Relaxed structures from a DFT study of Bi on P's site in InAlP2 (P-4m2)

They can include metastable forms and reference structures, such as a clean host or a free molecule. Learned potentials proposed many of the starting structures, and made any amorphous part.

A periodic cell (Al12BiIn12P23), relaxed in r2SCAN with forces of up to 0.23 eV/Å left:
48
Lattice="-4.0164 -8.0328 -5.6938 4.0164 -8.0328 5.6938 -8.0328 4.0164 5.6938" pbc="T T T"
Al -6.258 -6.026 -2.714
P -2.05 -12.025 -1.614
P -6.061 -8.06 -1.508
P -1.959 -8.052 -1.504
P -6.071 -3.988 -1.514
P -1.964 -3.985 -1.505
In -4.011 -12.048 -0.005
In -8.048 -8.048 0.048
In -4.01 -8.017 -0.007
In -8.065 -3.995 0.037
In -4.013 -4.016 -0.018
P -4.023 -10.038 1.532
P -0.021 -10.027 1.548
P -3.995 -6.008 1.532
P -3.981 -2.011 1.542
Bi 0.003 -14.057 1.573
P -8.025 -6.013 1.56
P 0.001 -6.026 1.564
P -7.945 -1.99 1.568
P 0.012 -2.022 1.552
Al 1.982 -10.068 2.816
Al -6.024 -10.047 2.831
Al -2.031 -10.043 2.836
Al -10.039 -5.997 2.829
Al -5.993 -6.001 2.818
Al -2.004 -6.024 2.849
Al 1.998 -6.032 2.848
Al -1.992 -2.008 2.843
Al -5.958 -2.007 2.857
Al -9.812 -2 2.997
P -5.99 -12.078 4.087
P 1.959 -8.068 4.079
P -5.982 -8.009 4.077
P -2.012 -8.037 4.129
P -6.004 -4.014 4.142
P -2.005 -4.015 4.136
P -6.01 -0.004 4.151
In -8.035 -7.864 5.526
In 0.002 -8.051 5.68
In -4.016 -8.033 5.687
In -7.99 -4.013 5.729
In -4.002 -4.021 5.696
In -7.996 -0.006 5.733
P -4.046 -6.033 7.236
P -0.079 -6.04 7.214
P -4.029 -2.027 7.266
Al -2.043 -6.052 8.518
In -4.028 -4.186 11.223

A periodic cell (Al12BiIn12P23, charge +2), relaxed in r2SCAN:
48
Lattice="-4.0164 -8.0328 -5.6938 4.0164 -8.0328 5.6938 -8.0328 4.0164 5.6938" pbc="T T T"
Bi -4.013 -6.026 -3.951
Al -6.372 -6.013 -2.654
P -2.113 -12.044 -1.656
P -1.966 -8.059 -1.471
P -6.067 -8.048 -1.491
P -6.083 -3.992 -1.477
P -1.974 -3.972 -1.468
In -4.024 -8.01 0.014
In -4.028 -4.019 0.022
In -8.061 -8.04 0.065
In -8.068 -3.993 0.082
P -4.014 -10.046 1.512
P -3.999 -6.017 1.544
P -0.017 -6.027 1.538
P -0.028 -10.207 1.57
P -8.018 -6.016 1.579
P -7.919 -1.98 1.58
P -3.992 -2.005 1.553
P 0.004 -1.855 1.569
Al -6.008 -10.05 2.789
Al -10.013 -5.961 2.83
Al -5.99 -5.998 2.824
Al -2.014 -6.027 2.846
Al -2.069 -10.076 2.858
Al -5.953 -2.006 2.887
Al -2.028 -1.979 2.859
Al -9.696 -1.991 3.075
P 1.895 -8.061 4.043
P -5.947 -12.055 4.076
P -5.938 -8.041 4.07
P -2.009 -8.05 4.108
P -2.001 -4.008 4.111
P -6.001 -4.028 4.156
P -6.005 0.016 4.159
In -8.047 -7.898 5.338
In -0.034 -8.065 5.693
In -3.986 -8.032 5.698
In -7.976 -4.077 5.725
In -3.989 -4.017 5.684
In -0.028 -4.011 5.684
In -7.982 0.055 5.726
P -4.038 -6.026 7.227
P -0.098 -6.035 7.196
P -4.021 -2.03 7.254
Al -6.015 -6.088 8.506
Al -2.052 -6.05 8.514
Al -6.042 -2.028 8.479
In -4.04 -4.12 11.048

A periodic cell (Al12BiIn12P23, charge +1, atomic moments summing to 0.7 μB), relaxed in r2SCAN with forces of up to 0.15 eV/Å left:
48
Lattice="-4.0164 -8.0328 -5.6938 4.0164 -8.0328 5.6938 -8.0328 4.0164 5.6938" pbc="T T T"
Al -6.317 -6.021 -2.68
P -2.08 -12.036 -1.631
P -6.066 -8.057 -1.499
P -1.965 -8.058 -1.49
P -6.078 -3.988 -1.498
P -1.97 -3.979 -1.489
In -4.018 -8.015 0.002
In -4.022 -4.017 -0.001
In -8.054 -8.047 0.054
In -8.065 -3.996 0.06
P -4.019 -10.042 1.523
P -3.998 -6.013 1.536
P -0.011 -6.028 1.549
P -3.988 -2.009 1.547
P -0.026 -10.103 1.558
P -8.023 -6.019 1.568
P -7.933 -1.987 1.577
P 0.007 -1.95 1.562
Bi 0.001 -14.058 1.651
Al -2.051 -10.056 2.849
Al -6.017 -10.048 2.809
Al -10.025 -5.983 2.83
Al -5.993 -6 2.819
Al -2.012 -6.026 2.848
Al -5.956 -2.008 2.873
Al -2.013 -1.997 2.852
Al -9.757 -1.997 3.038
P -5.968 -12.065 4.083
P 1.925 -8.063 4.063
P -5.96 -8.025 4.073
P -2.013 -8.042 4.122
P -6.002 -4.024 4.149
P -2.006 -4.014 4.125
P -6.01 0.004 4.155
In -8.04 -7.876 5.433
In -0.018 -8.056 5.689
In -4.003 -8.033 5.695
In -7.985 -4.043 5.723
In -3.996 -4.019 5.691
In -0.014 -4.013 5.688
In -7.992 0.022 5.727
P -4.043 -6.029 7.233
P -0.09 -6.035 7.208
P -4.027 -2.029 7.262
Al -6.035 -6.069 8.509
Al -2.049 -6.051 8.518
Al -6.04 -2.021 8.511
In -4.035 -4.169 11.132

A periodic cell (Al24BiIn24P47), relaxed in r2SCAN:
96
Lattice="0 8.0328 11.3876 8.0328 -12.0491 0 8.0328 12.0491 0" pbc="T T T"
In 8.031 -3.962 0.008
In 4.011 -0.008 0.003
In 8.031 0.017 0.009
In 12.049 -0.005 0.005
In 4.011 4.026 0.002
In 12.05 4.027 -0.001
P 8.03 -5.96 1.547
P 4.099 2.007 1.54
P 8.031 2.015 1.55
P 11.963 2.013 1.543
P 4.017 6.029 1.549
P 8.029 5.995 1.548
P 12.042 6.029 1.548
Bi 8.034 -10.041 1.558
P 4.017 -2.009 1.554
P 8.029 -1.974 1.564
P 12.042 -2.009 1.553
P 8.03 9.975 1.554
Al 6.015 -6.013 2.839
Al 10.041 -6.011 2.839
Al 6.024 6.022 2.846
Al 10.032 6.021 2.845
Al 6.014 10.034 2.845
Al 10.043 10.035 2.845
Al 6.021 -2 2.857
Al 10.036 -1.999 2.855
Al 6.062 2.008 2.857
Al 9.997 2.009 2.858
Al 2.239 2.011 2.991
Al 13.825 2.008 2.987
P 6.021 -4.011 4.146
P 10.041 -4.01 4.145
P 6.031 4.018 4.143
P 10.029 4.019 4.144
P 6.023 8.028 4.142
P 10.037 8.027 4.141
P 2.049 -0.033 4.191
P 6.027 0.003 4.159
P 10.04 0.003 4.158
P 14.017 -0.033 4.188
P 2.042 4.058 4.179
P 14.02 4.053 4.178
In 8.031 -4.022 5.695
In 4.043 -0.025 5.742
In 8.034 0 5.708
In 12.025 -0.024 5.74
In 4.045 4.048 5.711
In 8.03 4.03 5.702
In 12.017 4.046 5.711
In 4.018 8.035 5.694
In 8.03 8.039 5.695
In 12.042 8.034 5.693
In 8.032 12.061 5.693
In 8.03 16.054 5.687
P 8.028 -6.036 7.237
P 8.03 -2.015 7.247
P 4.004 2.027 7.228
P 8.031 2.018 7.245
P 12.055 2.026 7.228
P 4.042 6.033 7.247
P 8.03 6.035 7.25
P 12.015 6.033 7.247
P 8.028 10.046 7.243
P 8.029 14.059 7.247
P 4.006 10.021 7.268
P 12.052 10.019 7.269
Al 6.027 -2.018 8.546
Al 10.03 -2.017 8.547
Al 6.002 2.037 8.514
Al 10.056 2.037 8.517
Al 2.024 6.001 8.509
Al 14.032 6.001 8.51
Al 6.023 10.04 8.546
Al 10.032 10.041 8.544
Al 6.018 14.057 8.537
Al 10.039 14.059 8.537
Al 6.03 6.039 8.552
Al 10.026 6.04 8.553
P 5.984 0.031 9.78
P 10.078 0.032 9.782
P 2.009 4.012 9.833
P 6.027 4.027 9.837
P 10.037 4.028 9.837
P 14.053 4.011 9.832
P 2.042 7.995 9.79
P 6.029 8.039 9.848
P 10.034 8.041 9.848
P 14.021 7.993 9.793
P 6.019 12.051 9.832
P 10.042 12.052 9.831
In 8.029 0.191 11.238
In 8.031 19.888 11.247
In 4.016 4.021 11.385
In 12.047 4.02 11.385
In 8.031 12.04 11.377
In 8.03 16.021 11.385

A periodic cell (Al24BiIn24P47, charge +2), relaxed in r2SCAN:
96
Lattice="0 8.0328 11.3876 8.0328 -12.0491 0 8.0328 12.0491 0" pbc="T T T"
In 4.031 -0.011 0.014
In 8.033 -0.012 0.002
In 12.031 -0.016 0.005
In 4.04 4.024 0.002
In 12.034 4.023 0
P 4.025 -2.017 1.55
P 4.117 2.01 1.54
P 8.038 2.01 1.535
P 11.957 2.004 1.533
P 4.025 6.026 1.541
P 8.035 6.032 1.54
P 12.042 6.023 1.542
Bi 8.038 -10.042 1.641
P 8.036 -6.09 1.556
P 8.039 -2.027 1.561
P 12.044 -2.016 1.551
P 8.032 10.092 1.561
Al 5.998 -6.042 2.839
Al 10.068 -6.041 2.84
Al 6.026 -2.014 2.849
Al 6.029 6.031 2.835
Al 10.036 6.028 2.839
Al 6.002 10.054 2.846
Al 10.064 10.061 2.845
Al 10.044 -2.016 2.854
Al 6.079 2.008 2.856
Al 9.996 2.002 2.853
Al 2.299 2.016 3.018
Al 13.772 2.003 3.011
P 6.027 -4.03 4.128
P 10.042 -4.032 4.133
P 6.038 -0.006 4.145
P 10.035 -0.006 4.15
P 6.048 4.023 4.135
P 10.028 4.017 4.136
P 6.037 8.036 4.127
P 10.033 8.039 4.123
P 2.048 -0.026 4.204
P 14.023 -0.032 4.202
P 14.027 4.042 4.19
P 2.052 4.053 4.205
In 8.032 -4.034 5.674
In 4.061 -0.02 5.732
In 8.035 -0.004 5.696
In 12.015 -0.021 5.734
In 4.072 4.048 5.716
In 8.037 4.029 5.695
In 12.007 4.039 5.709
In 4.027 8.022 5.667
In 8.035 8.037 5.686
In 12.041 8.024 5.663
In 8.035 12.057 5.707
In 8.034 16.049 5.697
P 8.036 -6.032 7.237
P 8.035 -2.026 7.23
P 4.016 2.019 7.236
P 8.039 2.011 7.242
P 12.059 2.022 7.235
P 8.036 6.031 7.248
P 12.017 6.036 7.243
P 4.023 10.008 7.242
P 8.035 10.035 7.244
P 12.039 10.007 7.241
P 4.051 6.04 7.253
P 8.04 14.058 7.255
Al 6.017 -2.024 8.493
Al 10.047 -2.023 8.5
Al 6.015 2.038 8.507
Al 10.06 2.038 8.507
Al 2.028 5.999 8.503
Al 14.036 5.991 8.491
Al 6.028 10.034 8.537
Al 10.034 10.036 8.541
Al 6.026 14.056 8.538
Al 10.047 14.06 8.544
Al 6.042 6.036 8.555
Al 10.027 6.035 8.551
P 5.958 0.002 9.768
P 10.114 0.007 9.771
P 2.015 4.022 9.835
P 6.035 4.014 9.841
P 10.045 4.015 9.84
P 14.061 4.019 9.831
P 2.077 8.016 9.784
P 6.031 8.038 9.847
P 10.032 8.034 9.844
P 13.989 8.005 9.774
P 6.029 12.047 9.822
P 10.043 12.048 9.826
In 8.028 -4.172 11.136
In 8.037 0.15 11.123
In 4.022 4.015 11.383
In 8.042 4.003 11.383
In 12.056 4.018 11.38
In 8.034 12.054 11.364
In 8.035 16.08 11.37

A periodic cell (Al24BiIn24P47, charge +1, atomic moments summing to 0.6 μB), relaxed in r2SCAN:
96
Lattice="0 8.0328 11.3876 8.0328 -12.0491 0 8.0328 12.0491 0" pbc="T T T"
In 12.057 -4.017 0
In 4.033 -0.014 0.007
In 8.037 -0.002 0.004
In 12.037 -0.011 0.008
In 4.034 4.024 0.006
In 12.042 4.023 0.002
P 8.039 -6.039 1.55
P 4.117 2.005 1.54
P 8.036 2.008 1.545
P 11.96 2.008 1.542
P 4.032 6.023 1.547
P 8.04 6.021 1.539
P 12.048 6.022 1.544
Bi 8.041 -10.044 1.608
P 4.03 -2.013 1.553
P 8.038 -2.01 1.563
P 12.05 -2.011 1.551
P 8.036 10.044 1.562
Al 6.009 -6.036 2.842
Al 10.064 -6.031 2.839
Al 6.037 6.024 2.843
Al 10.041 6.021 2.841
Al 10.064 10.047 2.849
Al 6.03 -2.012 2.86
Al 10.046 -2.012 2.854
Al 6.076 2.006 2.865
Al 9.997 2.004 2.86
Al 6.009 10.046 2.851
Al 2.282 2.013 3.007
Al 13.797 2.003 3.003
P 6.03 -4.029 4.138
P 10.047 -4.025 4.136
P 10.049 -0.006 4.15
P 6.043 4.02 4.142
P 10.036 4.018 4.14
P 6.04 8.031 4.133
P 10.035 8.029 4.129
P 2.055 -0.028 4.195
P 6.039 -0.005 4.157
P 14.027 -0.031 4.199
P 14.027 4.041 4.19
P 2.058 4.053 4.191
In 8.04 -4.027 5.683
In 4.058 -0.02 5.74
In 8.047 -0.005 5.698
In 12.024 -0.028 5.739
In 4.067 4.046 5.72
In 8.041 4.026 5.697
In 12.011 4.042 5.713
In 4.029 8.029 5.678
In 8.039 8.031 5.693
In 12.042 8.022 5.675
In 8.041 12.061 5.705
In 8.041 16.047 5.696
P 8.037 -6.031 7.234
P 8.034 -2.021 7.239
P 4.019 2.021 7.235
P 8.04 2.009 7.24
P 12.065 2.021 7.232
P 4.054 6.039 7.249
P 8.035 6.026 7.247
P 12.024 6.032 7.249
P 8.033 10.039 7.239
P 12.047 10.009 7.248
P 4.024 10.011 7.256
P 8.04 14.058 7.254
Al 6.021 -2.024 8.513
Al 10.044 -2.023 8.515
Al 6.017 2.038 8.511
Al 10.064 2.038 8.507
Al 2.032 5.997 8.503
Al 10.029 6.034 8.549
Al 14.042 5.993 8.502
Al 6.032 10.034 8.546
Al 10.035 10.036 8.538
Al 6.03 14.056 8.541
Al 10.051 14.059 8.54
Al 6.042 6.032 8.555
P 5.973 0.012 9.772
P 10.11 0.016 9.769
P 2.024 4.018 9.834
P 6.038 4.018 9.843
P 10.05 4.018 9.838
P 14.059 4.014 9.836
P 2.066 8.006 9.785
P 6.037 8.034 9.846
P 10.039 8.035 9.841
P 14.006 8.001 9.784
P 6.028 12.047 9.831
P 10.049 12.048 9.825
In 8.041 0.164 11.162
In 8.032 19.905 11.175
In 4.028 4.017 11.385
In 8.045 4.03 11.386
In 8.04 12.045 11.372
In 8.043 16.057 11.373

A periodic cell (Al12BiIn12P23, charge +2), relaxed in HSE06:
48
Lattice="-4.0164 -8.0328 -5.6938 4.0164 -8.0328 5.6938 -8.0328 4.0164 5.6938" pbc="T T T"
Bi -4.015 -6.033 -3.946
Al -6.371 -6.011 -2.647
P -2.122 -12.039 -1.653
P -1.971 -8.06 -1.471
P -6.055 -8.048 -1.49
P -6.078 -3.985 -1.474
P -1.976 -3.972 -1.466
In -4.022 -8.004 0.017
In -4.028 -4.024 0.02
In -8.056 -8.046 0.055
In -8.061 -3.997 0.084
P -4.022 -10.036 1.511
P -3.998 -6.015 1.544
P -0.013 -6.029 1.532
P -3.997 -2.017 1.547
P -0.028 -10.238 1.569
P -8.014 -6.027 1.568
P -7.921 -1.977 1.572
P 0 -1.821 1.57
Al -6.015 -10.054 2.792
Al -10.011 -5.96 2.823
Al -5.988 -5.993 2.826
Al -2.011 -6.029 2.85
Al -2.073 -10.072 2.857
Al -5.956 -2.004 2.887
Al -2.034 -1.981 2.86
Al -9.701 -1.992 3.073
P 1.886 -8.062 4.044
P -5.937 -12.059 4.082
P -2.005 -8.05 4.119
P -5.926 -8.039 4.067
P -1.997 -4.01 4.117
P -6.008 -4.024 4.164
P -6.014 0.014 4.172
In -8.045 -7.901 5.32
In -0.034 -8.067 5.7
In -3.984 -8.024 5.701
In -7.983 -4.087 5.73
In -3.99 -4.016 5.678
In -0.03 -4.006 5.692
In -7.988 0.068 5.737
P -4.031 -6.018 7.221
P -0.094 -6.034 7.192
P -4.022 -2.033 7.243
Al -6.011 -6.09 8.503
Al -2.046 -6.055 8.516
Al -6.037 -2.025 8.482
In -4.042 -4.121 11.034

A periodic cell (Al12BiIn12P23), relaxed in HSE06:
48
Lattice="-4.0164 -8.0328 -5.6938 4.0164 -8.0328 5.6938 -8.0328 4.0164 5.6938" pbc="T T T"
Al -6.247 -6.025 -2.72
P -2.051 -12.024 -1.607
P -6.057 -8.059 -1.506
P -1.96 -8.052 -1.501
P -6.07 -3.987 -1.509
P -1.964 -3.987 -1.505
In -4.01 -12.044 -0.002
In -4.009 -8.017 -0.007
In -8.064 -3.997 0.039
In -4.012 -4.02 -0.02
P -4.024 -10.035 1.531
P -0.02 -10.032 1.541
P -3.996 -6.01 1.529
P -3.984 -2.017 1.536
P 0.007 -2.018 1.548
Bi 0.004 -14.056 1.557
P -8.026 -6.018 1.555
P 0.003 -6.026 1.563
P -7.945 -1.987 1.562
Al 1.983 -10.069 2.815
Al -6.025 -10.047 2.834
Al -2.029 -10.042 2.838
Al -10.041 -5.997 2.829
Al -5.994 -6.002 2.82
Al 2.003 -6.032 2.848
Al -1.997 -2.01 2.845
Al -2.004 -6.024 2.851
Al -5.959 -2.007 2.859
Al -9.821 -2.002 2.988
P -5.989 -12.078 4.095
P 1.961 -8.068 4.086
P -5.982 -8.01 4.084
P -2.012 -8.037 4.138
P -6.009 -4.015 4.148
P -2.002 -4.016 4.143
P -6.015 -0.003 4.156
In -8.035 -7.877 5.531
In 0.002 -8.053 5.682
In -4.017 -8.03 5.688
In -7.993 -4.012 5.73
In -4.004 -4.02 5.692
In -8.001 -0.005 5.733
In -4.031 -0.016 5.736
P -4.043 -6.029 7.231
P -0.074 -6.039 7.209
P -4.026 -2.027 7.258
Al -2.039 -6.05 8.518
In -4.027 -4.174 11.23

A periodic cell (Al12BiIn12P23, charge +1, net moment 1 μB), relaxed in HSE06:
48
Lattice="-4.0164 -8.0328 -5.6938 4.0164 -8.0328 5.6938 -8.0328 4.0164 5.6938" pbc="T T T"
Al -6.299 -6.02 -2.687
P -2.086 -12.033 -1.63
P -6.058 -8.054 -1.498
P -1.965 -8.054 -1.491
P -6.072 -3.986 -1.497
P -1.97 -3.979 -1.49
In -4.014 -8.008 0.002
In -4.018 -4.02 -0.003
In -8.058 -3.996 0.06
P -0.021 -10.119 1.549
P -4.022 -10.034 1.519
P -3.994 -6.01 1.535
P -0.005 -6.026 1.542
P -3.988 -2.015 1.541
Bi 0.003 -14.057 1.63
P -8.018 -6.02 1.561
P -7.936 -1.982 1.566
P 0.007 -1.929 1.554
Al -2.049 -10.055 2.844
Al -6.02 -10.049 2.81
Al -10.023 -5.979 2.825
Al -5.988 -5.998 2.822
Al -2.006 -6.024 2.85
Al -5.958 -2.004 2.869
Al -2.013 -1.995 2.852
Al -9.769 -1.996 3.023
P -5.96 -12.065 4.088
P 1.923 -8.06 4.066
P -5.951 -8.025 4.076
P -2.007 -8.043 4.126
P -1.999 -4.011 4.131
P -6.006 -4.018 4.151
P -6.012 0.006 4.159
In -8.039 -7.886 5.423
In -0.016 -8.058 5.692
In -3.997 -8.027 5.694
In -7.987 -4.046 5.724
In -3.997 -4.019 5.685
In -0.011 -4.009 5.693
In -7.993 0.031 5.729
In -4.036 -0.013 5.742
P -4.037 -6.024 7.227
P -0.08 -6.036 7.203
P -4.024 -2.03 7.248
Al -6.03 -6.067 8.506
Al -2.04 -6.051 8.515
Al -6.032 -2.018 8.508
In -4.032 -4.155 11.126

A periodic cell (Al12BiIn12P23, charge +2), relaxed in DD-RSH-CAM:
48
Lattice="-4.0164 -8.0328 -5.6938 4.0164 -8.0328 5.6938 -8.0328 4.0164 5.6938" pbc="T T T"
Bi -4.015 -6.033 -3.936
Al -6.377 -6.01 -2.646
P -2.126 -12.038 -1.662
P -1.97 -8.06 -1.475
P -6.055 -8.048 -1.496
P -6.079 -3.984 -1.479
P -1.975 -3.972 -1.471
In -4.022 -8.003 0.016
In -4.027 -4.025 0.019
In -8.063 -3.997 0.085
P -4.023 -10.035 1.517
P -3.997 -6.015 1.55
P -0.014 -6.029 1.538
P -0.03 -10.243 1.577
P -8.012 -6.027 1.574
P -7.917 -1.976 1.577
P -3.996 -2.018 1.552
P 0 -1.817 1.577
Al -6.016 -10.054 2.793
Al -10.01 -5.959 2.823
Al -5.987 -5.992 2.827
Al -2.074 -10.072 2.858
Al -2.011 -6.029 2.85
Al -5.954 -2.004 2.889
Al -2.034 -1.981 2.86
Al -9.695 -1.992 3.075
P 1.882 -8.063 4.036
P -5.933 -12.06 4.074
P -2.004 -8.05 4.113
P -5.923 -8.039 4.06
P -1.996 -4.009 4.111
P -6.008 -4.023 4.159
P -6.014 0.014 4.166
In -8.046 -7.905 5.318
In -0.033 -8.068 5.7
In -3.983 -8.024 5.7
In -7.982 -4.09 5.732
In -3.989 -4.015 5.677
In -0.03 -4.006 5.692
In -4.04 -0.014 5.749
In -7.987 0.07 5.738
P -4.033 -6.017 7.226
P -0.098 -6.034 7.195
P -4.022 -2.034 7.25
Al -6.012 -6.091 8.502
Al -2.048 -6.056 8.516
Al -6.038 -2.026 8.482
In -4.042 -4.118 11.03

A periodic cell (Al12BiIn12P23), relaxed in DD-RSH-CAM:
48
Lattice="-4.0164 -8.0328 -5.6938 4.0164 -8.0328 5.6938 -8.0328 4.0164 5.6938" pbc="T T T"
Al -6.251 -6.024 -2.718
P -2.052 -12.024 -1.614
P -6.058 -8.059 -1.511
P -1.958 -8.052 -1.505
P -6.071 -3.987 -1.514
P -1.963 -3.986 -1.509
In -4.01 -12.044 -0.002
In -4.009 -8.016 -0.008
In -8.065 -3.996 0.041
In -4.012 -4.02 -0.021
P -4.025 -10.034 1.536
P -0.022 -10.034 1.547
P -3.995 -6.01 1.534
P -3.983 -2.018 1.541
Bi 0.004 -14.056 1.56
P -8.025 -6.019 1.562
P 0.002 -6.026 1.569
P -7.942 -1.986 1.569
P 0.007 -2.016 1.554
Al 1.982 -10.07 2.814
Al -6.026 -10.048 2.834
Al -2.031 -10.042 2.838
Al -10.041 -5.996 2.829
Al -5.993 -6.001 2.819
Al 2.003 -6.032 2.849
Al -1.997 -2.009 2.845
Al -2.004 -6.024 2.852
Al -5.957 -2.007 2.859
Al -9.817 -2.001 2.99
P -5.987 -12.079 4.088
P 1.959 -8.069 4.079
P -5.98 -8.01 4.077
P -2.012 -8.037 4.132
P -6.009 -4.015 4.142
P -2.001 -4.016 4.138
P -6.014 -0.003 4.151
In -8.036 -7.875 5.527
In 0.002 -8.054 5.682
In -4.017 -8.029 5.688
In -7.992 -4.012 5.732
In -4.003 -4.02 5.692
In -8 -0.005 5.734
In -4.031 -0.016 5.737
P -4.045 -6.029 7.236
P -0.077 -6.04 7.213
P -4.027 -2.028 7.264
Al -2.041 -6.051 8.518
In -4.028 -4.176 11.227

A periodic cell (Al12BiIn12P23, charge +1, net moment 1 μB), relaxed in DD-RSH-CAM:
48
Lattice="-4.0164 -8.0328 -5.6938 4.0164 -8.0328 5.6938 -8.0328 4.0164 5.6938" pbc="T T T"
Al -6.304 -6.019 -2.685
P -2.089 -12.032 -1.638
P -6.058 -8.054 -1.503
P -1.964 -8.054 -1.495
P -6.073 -3.985 -1.501
P -1.969 -3.979 -1.495
In -4.014 -8.008 0.002
In -4.019 -4.02 -0.004
In -8.059 -3.995 0.061
P -4.023 -10.033 1.525
P -3.994 -6.01 1.54
P -0.006 -6.026 1.549
P -3.987 -2.016 1.546
Bi 0.003 -14.057 1.636
P -0.023 -10.122 1.556
P -8.017 -6.021 1.567
P -7.932 -1.98 1.572
P 0.007 -1.927 1.561
Al -2.05 -10.055 2.846
Al -6.021 -10.049 2.811
Al -10.022 -5.978 2.825
Al -5.988 -5.997 2.822
Al -2.007 -6.024 2.851
Al -5.955 -2.004 2.87
Al -2.013 -1.995 2.853
Al -9.764 -1.996 3.025
P -5.957 -12.066 4.08
P 1.92 -8.061 4.058
P -5.949 -8.024 4.068
P -2.007 -8.043 4.12
P -6.006 -4.018 4.146
P -1.998 -4.011 4.125
P -6.011 0.006 4.154
In -8.039 -7.886 5.419
In -0.016 -8.059 5.692
In -3.997 -8.026 5.694
In -7.986 -4.048 5.725
In -3.996 -4.019 5.684
In -0.01 -4.008 5.694
In -7.992 0.032 5.73
In -4.036 -0.014 5.743
P -4.038 -6.024 7.232
P -0.083 -6.036 7.207
P -4.024 -2.031 7.254
Al -6.03 -6.068 8.506
Al -2.042 -6.052 8.515
Al -6.032 -2.018 8.509
In -4.032 -4.155 11.122
